Computed values

tetragonal Cs3VF6 (space group I4/m, no. 87) was studied in HSE06, where its calculated energy band gap equals 3.6 eV.
Within r2SCAN+rVV10, triclinic AgRhF6 (space group P-1, no. 2) is found to have a mean atomic volume of 13 Å3/atom.